| formula | symmetry | system | method | result |
|---|---|---|---|---|
| SnTiBa₂O₆ | Fm3̄m, No. 225 | ε_biax = +1.6% in the (001) plane | DFT (PBE) | theoretical energy band gap 2.81 eV |
| CuAl₂Co₅ | P3m1, No. 156 | - | EAM (force field) | bulk elastic modulus 103 GPa |